{"compound": "low-cristobalite SiO2(101) carrying 4.9 surface-bound NH2 species per nm²", "system": "reaction N-H* + MoOCl4 → N-MoOCl3* + HCl, 1.63 nm² cell", "method": "optB88-vdW//r2SCAN+rVV10", "remark": "r2SCAN+rVV10 missed its lab check on barriers; the slab has a lower form; the surface is metastable, as it has a lower form", "transition-state energy relative to the adsorbed state [eV]": 0.76, "transition-state level, with the zero of energy at the separated reactants [eV]": -0.57}
{"compound": "(2×2)-O/Ru(0001) with 1/4 ML of O at hcp sites", "system": "reaction [C6H6N]* + MoCl5 → Cl* + [C6H6N]MoCl4* at a full inhibitor layer of aniline (bound by aniline → C6H6N* + ½ H2; 4.0 per nm²), 1.76 nm² cell", "method": "optB88-vdW//r2SCAN+rVV10", "remark": "not checked against measurements; an unconfirmed saddle; the adsorbed precursor is ionized, so this holds only at about one per cell", "transition-state energy relative to the adsorbed state [eV]": 2.25}
{"compound": "bare W(110) slab", "system": "reaction C6H5* + H2O → C6H6 + OH* at a full inhibitor layer of C6H6 (bound by C6H6 → C6H5* + ½ H2; 2.7 per nm²), 1.48 nm² cell", "method": "r2SCAN+rVV10", "remark": "this method missed its lab check on layers' densities and losses; includes a rearrangement of the surface", "transition-state energy relative to the adsorbed state [eV]": 0.10}
{"compound": "bare cubic TaN(100), distorted", "system": "reaction [C5H4N]* + HfCl4 → Cl* + [C5H4N]HfCl3* at a full inhibitor layer of pyridine (bound by pyridine → C5H4N* + ½ H2; 5.2 per nm²), 1.54 nm² cell", "method": "optB88-vdW//r2SCAN+rVV10", "remark": "not checked against measurements; from a constrained structure, not a true saddle; its electronic state is in doubt; the ideal slab's distortion is peculiar to this cell; the reference layer relaxed to a lower form", "transition-state energy relative to the adsorbed state [eV]": 4.16}
{"compound": "TiN (100), bare", "system": "reaction C2H5S2* → C2H4 + HS* + S* at a full inhibitor layer of 1,2-ethanedithiol (bound by ethanedithiol → C2H5S2* + ½ H2; 3.4 per nm²), 1.78 nm² cell", "method": "rev-vdW-DF2//r2SCAN+rVV10", "remark": "r2SCAN+rVV10 missed its lab check on layers' densities and losses; a structure isn't fully relaxed; the reference surface relaxed to a lower form", "activation energy E_a [eV]": 1.64}
{"compound": "aminated monoclinic HfO2(001) with 3.8 × 10¹⁴ cm⁻² bridging NH2 and 3.8 × 10¹⁴ cm⁻² bridging OH", "system": "reaction MoF6 → MoF5* + F*, 1.06 nm² cell", "method": "r2SCAN+rVV10", "remark": "this method missed its lab check on barriers; includes a surface proton's move; other bonds change too; the slab has a lower form", "transition-state energy relative to the adsorbed state [eV]": 0.27}
{"compound": "Si0.5Ge0.5(100)-(2×1), with one H on each dimer atom", "system": "reaction Ge-H* + SiCl4 → Ge-Cl* + SiHCl3, 1.22 nm² cell", "method": "r2SCAN+rVV10", "remark": "this method missed its lab check on barriers; one random arrangement of the alloy", "transition-state energy relative to the adsorbed state [eV]": 1.55, "transition-state level, with the zero of energy at the separated reactants [eV]": 1.23}
{"compound": "bare Co(0001)", "system": "reaction Mo(NtBu)2(NMe2)2 → C12H29MoN4* + H* (by C-H scission; Mo(NtBu)2(NMe2)2 = bis(tert-butylimido)bis(dimethylamido)molybdenum), 1.47 nm² cell", "method": "RPBE//r2SCAN+rVV10", "remark": "r2SCAN+rVV10 missed its lab check on barriers", "transition-state energy relative to the adsorbed state [eV]": 0.71, "transition-state level, with the zero of energy at the separated reactants [eV]": 1.94}
{"compound": "product state of O-H* + Ru(C6H6)(chd) → O-Ru(C6H6)(chd·H)* on a-Al2O3 at 7.2 OH nm⁻²", "system": "reaction Ru(C6H6)(chd·H)* + H2 → Ru(chd·H)(H2)* + C6H6 (with the co-reactant's H-H bond parted), 1.11 nm² cell", "method": "rev-vdW-DF2//r2SCAN+rVV10", "remark": "not checked against measurements; a higher saddle may lie on the way; a lower path may exist; one patch of a glass that a learned potential made; the slab has a lower form", "transition-state energy relative to the adsorbed state [eV]": 1.00, "transition-state level, with the zero of energy at the separated reactants [eV]": 0.89}
{"compound": "Mo(110), with half a layer of O in threefold hollows (2×1)", "system": "reaction Ru(EtCp)2 → C14H17Ru* + H* (by C-H scission, with the H going to the surface's O; Ru(EtCp)2 = bis(ethylcyclopentadienyl)ruthenium), 1.12 nm² cell", "method": "r2SCAN+rVV10", "remark": "this method missed its lab check on barriers; crowded by its periodic images", "transition-state energy relative to the adsorbed state [eV]": 0.60, "transition-state level, with the zero of energy at the separated reactants [eV]": -0.54}
{"compound": "Si(100)-(2×1), with one H on each dimer atom, carrying the product of Ru(PhEt)(Et-chd) → Ru(PhEt)* + Et-chd", "system": "reaction RuH(PhEt)* + H2 → RuH(H2)* + PhEt, 1.18 nm² cell", "method": "rev-vdW-DF2//r2SCAN+rVV10", "remark": "not checked against measurements; a lower path may exist; the precursor's own reaction is doubtful; the products lie above the transition state", "transition-state energy relative to the adsorbed state [eV]": 1.30, "transition-state level, with the zero of energy at the separated reactants [eV]": 1.21}
{"compound": "amorphous Si3N4 with 4.3 NH2 and 4.3 NH per nm²", "system": "reaction N-H* + Cu(dmap)2 → N-Cu(dmap)* + Hdmap (Cu(dmap)2 = bis(1-dimethylamino-2-propoxo)copper), 2.33 nm² cell", "method": "ωB97M-V//r2SCAN+rVV10", "remark": "r2SCAN+rVV10 missed its lab check on barriers; its edge-sharing tetrahedra may be unusually reactive; one patch of a glass that a learned potential made; the slab has a lower form", "transition-state energy relative to the adsorbed state [eV]": 0.73, "transition-state level, with the zero of energy at the separated reactants [eV]": -0.71}
{"compound": "hydroxylated monoclinic ZrO2(-111), with 4.5 bridging OH per nm²", "system": "reaction O-H* + Ru(cymene)(chd) → O-Ru(cymene)(chd·H)* (Ru(cymene)(chd) = (1,3-cyclohexadiene)(p-cymene)ruthenium), 1.33 nm² cell", "method": "r2SCAN+rVV10", "remark": "this method missed its lab check on barriers; a lower path may exist; the saddle may be that of another motion", "transition-state energy relative to the adsorbed state [eV]": 1.11, "transition-state level, with the zero of energy at the separated reactants [eV]": -0.08}
{"compound": "amorphous MoO3 with 4.1 OH/nm² (model of the native oxide on Mo)", "system": "reaction BuPO3H2* → BuPO3H2 at a full inhibitor layer of butylphosphonic acid (bound by BuPO3H2 + OH* → PC4H10O3* + H2O; 3.4 per nm²), 1.46 nm² cell", "method": "HSE06-D3(BJ)//r2SCAN+rVV10", "remark": "r2SCAN+rVV10 missed its lab check on layers' densities and losses; from a constrained structure, not a true saddle; one patch of a glass that a learned potential made", "activation energy E_a [eV]": 1.06}
{"compound": "bare Cu(111)", "system": "reaction C2H5S2* → C2H5S* + S* at a full inhibitor layer of 1,2-ethanedithiol (bound by ethanedithiol → C2H5S2* + ½ H2; 6.1 per nm²), 1.48 nm² cell", "method": "RPBE//r2SCAN+rVV10", "remark": "r2SCAN+rVV10 missed its lab check on layers' densities and losses; a surface atom is also pulled from its site", "activation energy E_a [eV]": 1.01}